DFT results

At the r²SCAN ΔSCF on r²SCAN+rVV10 geometries level, a C atom (bonded to 3 H and C) of intact adsorbed BuSH on clean (101) face of TiO2 in the anatase structure (coverage 0.86 per nm²) (remark: not checked against measurements) shows a core-level C 1s binding-energy shift (relative to C bonded to 3 H and C in gaseous BuSH) of -0.54 eV, an initial-state part of the C 1s shift (relative to C bonded to 3 H and C in gaseous BuSH) of 0.49 eV and a final-state (screening) part of the C 1s shift (relative to C bonded to 3 H and C in gaseous BuSH) of -1.03 eV.
At the r²SCAN ΔSCF on r²SCAN+rVV10 geometries level, a C atom (bonded to H, 2 C and Zr; one of 5 alike) of intact adsorbed ZrCp(NMe2)3 on amorphous Si3N4 with 4.3 NH2 and 4.3 NH per nm² (coverage 0.86 per nm²) (remark: not checked against measurements; one small patch, and a learned potential made the glass; the surface is metastable, as it has a lower form; partly dissociated, with a bond stretched by over 18%; a bond of the surface opens) shows a shift in C 1s binding energy relative to the C with H, 2 C and Zr neighbours in gaseous ZrCp(NMe2)3 of -0.27 eV.
According to PBEsol ΔSCF on r²SCAN+rVV10 geometries, a C atom (in C12H29N3Ta; bonded to 3 H and C; C-C 1.52 Å; one of 6 alike) of reacted Ta(NtBu)(NEt2)3 (split into C12H29N3Ta (on O and Zr) and C4H10N (on Zr)) on bare monoclinic ZrO2(-111) (coverage 0.56 per nm²) (remark: not checked against measurements; other products may be lower) has a core-level C 1s binding-energy shift (relative to C bonded to 3 H and C in gaseous Ta(NtBu)(NEt2)3, a mean over 9 such atoms) of 0.42 eV.
At the HSE06 ΔSCF on r²SCAN+rVV10 geometries level, a C atom (bonded to 2 F and C, and to O of the surface) of intact adsorbed hexafluorobutadiene on clean monoclinic HfO2(001) surface (coverage 0.95 per nm²) (remark: not checked against measurements; the surface is metastable, as it has a lower form; at best metastable, as a reacted form is lower; a bond of the surface opens; less sure, as electrons probably drifted into a level that the hole pulls down) shows a ΔBE(C 1s) vs. C bonded to 2 F and C in C4F6(g) of 0.75 eV.
According to PBEsol ΔSCF on r²SCAN+rVV10 geometries, a C atom (in C8H11O2Si; bonded to H and 2 C; one of 5 alike) of the adsorbed product of the step O-H* + SiPh(OMe)3 → O-SiPh(OMe)2* + MeOH on (101)-oriented α-cristobalite SiO2 with a single-silanol surface concentration of 4.9 × 10¹⁴ cm⁻² (coverage 0.61 per nm²) (remark: not checked against measurements; the product may have lower forms) has a core-level C 1s binding-energy shift (relative to C bonded to H and 2 C in gaseous SiPh(OMe)3, a mean over 2 such atoms) of 0.26 eV.
At the RPBE ΔSCF on r²SCAN+rVV10 geometries level, a C atom (bonded to N and 3 C) of intact adsorbed Ta(NtBu)(NEt2)3 on clean NiSi(010) (Pnma setting, b the shortest axis) (coverage 0.44 per nm²) (remark: not checked against measurements; the thin slab distorts; the surface is metastable, as it has a lower form; the hole is probably overscreened in this small cell; a charge-transfer final state, so the main line may lie higher) shows a core-level C 1s binding-energy shift (relative to C bonded to N and 3 C in gaseous Ta(NtBu)(NEt2)3, after adding the adsorbate-free surface's work function) of 0.44 eV.
According to r²SCAN ΔSCF on r²SCAN+rVV10 geometries, a C atom (in C4H10AlO; bonded to 3 H and C; one of 2 alike) of the adsorbed product of the step O-H* + AlMe2(OiPr) → O-AlMe(OiPr)* + CH4 on (2×1)-reconstructed Ge(100) surface with one Ge–OH and one Ge–H per dimer, all Ge–OH on the same side of the row (coverage 0.78 per nm²) (remark: not checked against measurements; the product may have lower forms) has a carbon 1s core-electron binding energy shift (ΔCEBE) relative to C bonded to 3 H and one C in gaseous (CH3)2AlOCH(CH3)2 of -1.15 eV, an initial-state part of the C 1s shift (relative to C bonded to 3 H and C in gaseous AlMe2(OiPr)) of 0.06 eV and a final-state (screening) contribution to the C 1s core-level binding-energy shift relative to C bonded to 3 H and C in gaseous AlMe2(OiPr) of -1.21 eV.
At the PBEsol ΔSCF on r²SCAN+rVV10 geometries level, a C atom (in a molecule with no bond to the surface; bonded to 3 H and C) of intact adsorbed SiMe3(OEt) on (2×1)-reconstructed Si(100) surface with one Si–OH and one Si–H per dimer, all Si–OH on the same side of the row (coverage 0.85 per nm²) (remark: not checked against measurements; the surface is metastable, as it has a lower form) shows a core-level C 1s binding-energy shift (relative to C bonded to 3 H and C in gaseous SiMe3(OEt)) of -0.32 eV.
At the r²SCAN ΔSCF on r²SCAN+rVV10 geometries level, a C atom (bonded to 3 H and C; one of 6 alike) of intact adsorbed 2,2,6,6-tetramethyl-3,5-heptanedione (enol) on bare (110)-oriented molybdenum surface (coverage 0.65 per nm²) (remark: not checked against measurements) shows a core-level C 1s binding-energy shift (relative to C bonded to 3 H and C in gaseous Hthd, a mean over 6 such atoms, after adding the adsorbate-free surface's work function) of -0.84 eV, an initial-state part of the C 1s shift (relative to C bonded to 3 H and C in gaseous Hthd, a mean over 6 such atoms, after adding the adsorbate-free surface's work function) of 1.16 eV and a final-state (screening) part of the C 1s shift (relative to C bonded to 3 H and C in gaseous Hthd, a mean over 6 such atoms, after adding the adsorbate-free surface's work function) of -2.00 eV.
According to r²SCAN ΔSCF on r²SCAN+rVV10 geometries, a C atom (in a molecule with no bond to the surface; bonded to H, 2 C and Ru; C-C 1.41 to 1.42 Å, C-Ru 2.21 Å; one of 6 alike) of intact adsorbed (benzene)(1,3-cyclohexadiene)ruthenium on hydroxylated α-Al2O3(0001), with 15.3 bridging OH per nm² (coverage 0.73 per nm²) (remark: not checked against measurements) has a core-level C 1s binding-energy shift (relative to C bonded to H, 2 C and Ru in gaseous Ru(C6H6)(chd), a mean over 6 such atoms) of -0.91 eV, an initial-state part of the C 1s shift (relative to C bonded to H, 2 C and Ru in gaseous Ru(C6H6)(chd), a mean over 6 such atoms) of -0.30 eV and a final-state (screening) part of the C 1s shift (relative to C bonded to H, 2 C and Ru in gaseous Ru(C6H6)(chd), a mean over 6 such atoms) of -0.61 eV.
According to PBEsol ΔSCF on r²SCAN+rVV10 geometries, a C atom (in C8H21HfO4; bonded to 3 H and C; C-C 1.51 Å) of reacted Hf(OEt)4 (turned into C8H21HfO4 (with H from the slab, on Ru)) on Ru(0001)-(1×1)-H with H in all fcc hollows (coverage 0.63 per nm²) (remark: not checked against measurements; other products may be lower; the hole is probably overscreened in this small cell) has a core-level C 1s binding-energy shift (relative to C bonded to 3 H and C in gaseous Hf(OEt)4, after adding the adsorbate-free surface's work function) of -0.01 eV.
At the r²SCAN ΔSCF on r²SCAN+rVV10 geometries level, a C atom (bonded to H and 2 C, and to Zn of the surface) of intact adsorbed acetylacetone (enol) on hydroxylated wurtzite ZnO(0001), with 5.6 bridging OH per nm² (coverage 0.92 per nm²) (remark: not checked against measurements; the slab has an unscreened polarization field; at best metastable, as a reacted form is lower; a bond of the surface opens) shows a chemical shift ΔE_b of the C 1s photoelectron line, taking C attached to H and 2 other C in gaseous acetylacetone as zero of -2.90 eV, an initial-state part of the C 1s shift (relative to C bonded to H and 2 C in gaseous Hacac) of -1.31 eV and a final-state (screening) part of the C 1s shift (relative to C bonded to H and 2 C in gaseous Hacac) of -1.59 eV.
According to PBEsol ΔSCF on r²SCAN+rVV10 geometries, a C atom (in C5MoO5; bonded to O and Mo, and to Pd of the surface; one of 3 alike) of reacted Mo(CO)6 (split into C5MoO5 (on Pd) and CO (on Pd)) on bare (111)-oriented palladium surface (coverage 0.95 per nm²) (remark: not checked against measurements; other products may be lower) has a C 1s core-level shift (work function of the adsorbate-free surface added) with respect to C bound to O and Mo in gaseous molybdenum hexacarbonyl of -2.57 eV.
At the PBEsol ΔSCF on r²SCAN+rVV10 geometries level, a C atom (bonded to O and 2 C, and to Ir of the surface; C-O 1.44 Å, C-C 1.50 to 1.51 Å, C-surface Ir 2.18 Å; one of 2 alike) of intact adsorbed Ir(acac)3 on bare (111)-oriented iridium surface (coverage 0.63 per nm²) (remark: not checked against measurements) shows a core-level C 1s binding-energy shift (relative to C bonded to O and 2 C in gaseous Ir(acac)3, after adding the adsorbate-free surface's work function) of -0.51 eV.
At the PBEsol ΔSCF on r²SCAN+rVV10 geometries level, a C atom (in C3H7O; bonded to H, O and 2 C) of reacted iPrOH (split into C3H7O (on Ta) and H (on Ta)) on bare Ta(110) (coverage 0.81 per nm²) (remark: not checked against measurements; other products may be lower) shows a core-level C 1s binding-energy shift (relative to C bonded to H, O and 2 C in gaseous iPrOH, after adding the adsorbate-free surface's work function) of -1.04 eV.
At the r²SCAN ΔSCF on r²SCAN+rVV10 geometries level, a C atom (bonded to H and 2 C, and to Cu of the surface) of intact adsorbed hexafluoroacetylacetone (enol) on bare Cu(100) (coverage 0.99 per nm²) (remark: not checked against measurements) shows a core-level C 1s binding-energy shift (relative to C bonded to H and 2 C in gaseous Hhfac, after adding the adsorbate-free surface's work function) of -2.86 eV, an initial-state part of the C 1s shift (relative to C bonded to H and 2 C in gaseous Hhfac, after adding the adsorbate-free surface's work function) of 0.04 eV and a final-state (screening) part of the C 1s shift (relative to C bonded to H and 2 C in gaseous Hhfac, after adding the adsorbate-free surface's work function) of -2.90 eV.
At the r²SCAN ΔSCF on r²SCAN+rVV10 geometries level, a C atom (bonded to 2 C and O, and to Al of the surface) of intact adsorbed hexafluoroacetylacetone (enol) on bare (111)-oriented aluminum surface (coverage 0.91 per nm²) (remark: not checked against measurements) shows a core-level C 1s binding-energy shift (relative to C bonded to O and 2 C in gaseous Hhfac, 1.31, 1.36 and 1.52 Å from its heavy neighbours, after adding the adsorbate-free surface's work function) of -4.08 eV, an initial-state part of the C 1s shift (relative to C bonded to O and 2 C in gaseous Hhfac, 1.31, 1.36 and 1.52 Å from its heavy neighbours, after adding the adsorbate-free surface's work function) of -1.53 eV and a final-state (screening) part of the C 1s shift (relative to C bonded to O and 2 C in gaseous Hhfac, 1.31, 1.36 and 1.52 Å from its heavy neighbours, after adding the adsorbate-free surface's work function) of -2.55 eV.
At the r²SCAN ΔSCF on r²SCAN+rVV10 geometries level, a C atom (bonded to 2 H and 2 C; one of 2 alike) of intact adsorbed BuSH on clean (100)-oriented TiN surface (coverage 0.86 per nm²) (remark: not checked against measurements; the hole is probably overscreened in this small cell) shows a core-level C 1s binding-energy shift (relative to C bonded to 2 H and 2 C in gaseous BuSH, the lower in binding energy of 2 such, after adding the adsorbate-free surface's work function) of -1.40 eV, an initial-state part of the C 1s shift (relative to C bonded to 2 H and 2 C in gaseous BuSH, the lower in binding energy of 2 such, after adding the adsorbate-free surface's work function) of 0.34 eV and a final-state (screening) part of the C 1s shift (relative to C bonded to 2 H and 2 C in gaseous BuSH, the lower in binding energy of 2 such, after adding the adsorbate-free surface's work function) of -1.74 eV.
At the PBEsol ΔSCF on HSE06 geometries level, a C atom (bonded to 1 C at 1.52 Å and 3 Si at 1.97 to 1.98 Å; 1.6 Å from the defect's centre; 3.2 Å into the 4H-SiC from the interface at the C face (000-1) of 4H-SiC) at a Si vacancy (charge +2; 3.8 Å into the 4H-SiC from the interface at the C face (000-1) of 4H-SiC) in a stack of SiO2/4H-SiC structure with polar interfaces (remark: atoms' shifts narrowly missed their lab check; one small model of the interface; atoms move off their sites) shows a C 1s XPS chemical shift from the mean binding energy in the defect-free 4H-SiC interior of 1.77 eV, an initial-state contribution to the C 1s core-level shift relative to the mean line position inside defect-free 4H-SiC of 2.00 eV and a screening term in ΔE_B(C 1s), with the mean line inside the defect-free 4H-SiC taken as zero of -0.23 eV.
According to r²SCAN ΔSCF on r²SCAN+rVV10 geometries, a C atom (in C2H6N; bonded to 3 H and N; one of 2 alike) of reacted ZrCp(NMe2)3 (split into C9H17N2Zr (on Si and Ti) and C2H6N (on Ti)) on pristine C54 TiSi2(001) (coverage 0.64 per nm²) (remark: not checked against measurements; the thin slab distorts; the surface is metastable, as it has a lower form; other products may be lower) has a C 1s XPS chemical shift vs. C bonded to 3 H and N in gas-phase CpZr[N(CH3)2]3 (adsorbate-free surface work function added) of -1.65 eV, an initial-state part of the C 1s shift (relative to C bonded to 3 H and N in gaseous ZrCp(NMe2)3, after adding the adsorbate-free surface's work function) of 0.41 eV and a final-state (screening) part of the C 1s shift (relative to C bonded to 3 H and N in gaseous ZrCp(NMe2)3, after adding the adsorbate-free surface's work function) of -2.06 eV.
At the HSE06 ΔSCF on r²SCAN+rVV10 geometries level, a C atom (bonded to 3 H and N; one of 2 alike) of intact adsorbed SiMe3(NMe2) on p(2×2) asymmetric-dimer phase of clean Si0.5Ge0.5(100) (coverage 0.82 per nm²) (remark: not checked against measurements; one random arrangement of the alloy) shows a shift in carbon 1s binding energy from its value for C bonded to 3 H and one N in N,N-dimethyltrimethylsilylamine vapour of -0.14 eV.
At the PBEsol ΔSCF on r²SCAN+rVV10 geometries level, a C atom (in C3H7AlO; bonded to 3 H and C; one of 2 alike) of the adsorbed product of the step O-H* + O-AlMe(OiPr)* → (O)2Al(OiPr)* + CH4 (earlier: AlMe2(OiPr) monomer binds at O-H and loses Me as CH4) on a-InGaZnO4 (6.9 OH/nm²) (coverage 0.86 per nm²) (remark: not checked against measurements; one small patch, and a learned potential made the glass; the surface is metastable, as it has a lower form; the product may have lower forms) shows a carbon 1s core-electron binding energy shift (ΔCEBE) relative to C bonded to 3 H and one C in gaseous (CH3)2AlOCH(CH3)2 of -0.69 eV.
At the PBEsol ΔSCF on r²SCAN+rVV10 geometries level, a C atom (in C2H5N; bonded to 3 H and N) of reacted Ta(NMe2)5 (split into C8H24N4Ta (on Al and Ru), C2H5N (on Al and Ru) and H (on Ru)) on bare RuAl(110) (coverage 1.00 per nm²) (remark: not checked against measurements; other products may be lower) shows a C 1s BE shift (adsorbate-free surface WF added, ref. C bonded to 3 H and N in PDMAT gas) of -0.13 eV.
At the r²SCAN ΔSCF on r²SCAN+rVV10 geometries level, a C atom (bonded to H, 2 C and Pt, and to W of the surface) of intact adsorbed Pt(MeCp)Me3 on bare (110)-oriented tungsten surface (coverage 0.88 per nm²) (remark: not checked against measurements; partly dissociated, with a bond stretched by over 18%; at best metastable, as a reacted form is lower) shows a core-level C 1s binding-energy shift (relative to C bonded to H, 2 C and Pt in gaseous Pt(MeCp)Me3, 1.41, 1.43 and 2.33 Å from its heavy neighbours, after adding the adsorbate-free surface's work function) of -1.17 eV, an initial-state part of the C 1s shift (relative to C bonded to H, 2 C and Pt in gaseous Pt(MeCp)Me3, 1.41, 1.43 and 2.33 Å from its heavy neighbours, after adding the adsorbate-free surface's work function) of 1.17 eV and a final-state (screening) part of the C 1s shift (relative to C bonded to H, 2 C and Pt in gaseous Pt(MeCp)Me3, 1.41, 1.43 and 2.33 Å from its heavy neighbours, after adding the adsorbate-free surface's work function) of -2.34 eV.